Compound & Symmetry & Theory & Width of hyperbolic range [eV] & Mean interband ε2 from 800 to 2500 nm \\
\hline
monoclinic Ga$_3$Pd$_2$La$_2$ & C2/m & r2SCAN & 0.00 & 46 \\
hexagonal Al$_3$RhSc$_2$ & P6$_3$/mmc & r2SCAN & 0.00 & 43 \\
orthorhombic Al$_5$Au$_3$Sr$_2$ & Ibam & r2SCAN & 0.00 & 33 \\
orthorhombic YLaTe$_6$ & Amm2 & r²SCAN+rVV10 & 1.95 & 16 \\
rhombohedral Ag$_4$Mg$_2$ScLa & R$\bar{3}$m & r2SCAN & 0.00 & 25 \\
tetragonal PdNi$_5$SbTe$_2$ & I4mm & r2SCAN & 0.00 & 36 \\
rhombohedral Sc$_8$CSe$_3$S$_3$ & R$\bar{3}$m & r2SCAN & 0.00 & 24 \\
orthorhombic Pd$_4$Ca$_2$Sb$_3$ & Cmce & r2SCAN & 0.00 & 39 \\
orthorhombic Sc$_3$Se$_4$ & Cmmm & r2SCAN & 0.03 & 0.61 \\
orthorhombic GaZn$_5$Ir$_2$ & Immm & r2SCAN & 0.00 & 28 \\
monoclinic Ga$_2$Cu$_4$Y$_2$Ca & C2/m & r2SCAN & 0.00 & 43 \\
CaYSn6 & P4/mmm & r2SCAN & 0.00 & 69 \\
monoclinic Ga$_5$Ag$_5$Mg$_2$ & C2/m & r2SCAN & 0.00 & 61 \\
orthorhombic PtCa$_2$Ba & Cmcm & r2SCAN & 0.00 & 29 \\
orthorhombic Sn$_2$In$_9$Sr$_3$ & Immm & r2SCAN & 0.00 & 53 \\
tetragonal SnNiHf$_{10}$Sb$_4$ & I422 & r2SCAN & 0.00 & 40 \\
TiSbS2 & C2/c & r2SCAN & 0.00 & 24 \\
monoclinic BiGa$_4$Ag & C2/m & r2SCAN & 0.00 & 74 \\
orthorhombic TiHf$_2$MgN$_4$ & Imma & r2SCAN & 0.00 & 8.5 \\
tetragonal CuNi$_4$Ca$_2$Ge$_3$ & P$\bar{4}$m2 & r2SCAN & 0.00 & 31 \\
tetragonal ZnAgMg$_6$ & I4/mmm & r2SCAN & 0.00 & 58 \\
orthorhombic TlTh & Pbcm & r2SCAN & 0.00 & 45 \\
monoclinic GaY$_6$S$_5$ & C2/m & r2SCAN & 0.00 & 9.6 \\
monoclinic Ga$_7$ZnAg$_3$ & C2/m & r2SCAN & 0.00 & 73 \\
orthorhombic Zn$_5$Ag$_7$Mg & Imm2 & r2SCAN & 0.00 & 35 \\
Y3Mg3Pd2Ag & P-62m & r2SCAN & 0.00 & 42 \\
monoclinic PdRhB & C2/m & r2SCAN & 0.00 & 41 \\
triclinic SnInZn & P$\bar{1}$ & r2SCAN & 0.00 & 78 \\
tetragonal AlLaSi & I$\bar{4}$m2 & r2SCAN & 0.00 & 38 \\
orthorhombic ZnNi$_5$ & Cmmm & r2SCAN & 0.00 & 50 \\
orthorhombic Au$_2$PtY$_5$ & Pbam & r2SCAN & 0.00 & 36 \\
orthorhombic Sn$_3$IrY$_4$ & Pmm2 & r2SCAN & 0.00 & 32 \\